Task: estimate the MACE-MPA-0 (machine-learned potential) result for zirconium replacing yttrium (site 2 of 2) in Y₃SnTe₂ in C2/m, monoclinic (1 in 15).
Answer: energy of substitution 1.56 eV

Q: What does DFT (r2SCAN) give for vanadium replacing polonium in Rb₂PoCl₆ in I4/m, tetragonal (1 in 4)?
A: The energy of substitution is -2.46 eV.

Q: What does MACE-MPA-0 (machine-learned potential) give for Se substituting for Sb in NaBeSb in P63/mmc (1 in 8)?
A: The energy of substitution is -0.76 eV.

Task: estimate the hybrid DFT (HSE06) result for zinc replacing aluminum (site 2 of 2) in In₂AlP₃ in Pm, monoclinic (1 in 4).
Answer: energy of substitution 1.79 eV

Q: What does SCAN give for sodium replacing titanium in rhombohedral barium titanate (1 in 7) (remark: doubtful: it includes the strain energy of another functional's geometry)?
A: The energy of substitution is 10.28 eV.

Q: What does rev-vdW-DF2 give for cadmium replacing gold in BaAuSn₃ in I4mm, tetragonal (1 in 5) (remark: doubtful: it includes the strain energy of another functional's geometry)?
A: The energy of substitution is 0.72 eV.

Q: What does MS0 give for phosphorus replacing sulfur (site 2 of 2) in CdHgS₂ in Pna2₁, orthorhombic (1 in 16) (remark: doubtful: it includes the strain energy of another functional's geometry)?
A: The energy of substitution is 1.94 eV.

Q: What does DFT (r2SCAN) give for chlorine replacing sulfur (site 2 of 2) in ZnIn₂S₂Se₂ in P1, triclinic (1 in 10)?
A: The energy of substitution is 0.84 eV.

Task: estimate the hybrid DFT (HSE06) result for fluorine replacing oxygen in Cs₄PtO₄ in I4/m, tetragonal (1 in 16).
Answer: energy of substitution -2.31 eV

Task: estimate the r2SCAN+rVV10 result for zinc replacing bismuth in kusachiite (copper bismuth oxide) (1 in 8) (remark: not the ground state).
Answer: energy of substitution 0.88 eV

Q: What does DFT (PBEsol) give for ruthenium replacing niobium in NbIr₃ in Pm3̄m, cubic (1 in 8)?
A: The energy of substitution is 3.25 eV.

Q: What does DFT (PBEsol) give for gold replacing cobalt in CoNiCuSi in F4̄3m, cubic (1 in 8) (remark: doubtful)?
A: The energy of substitution is 1.47 eV.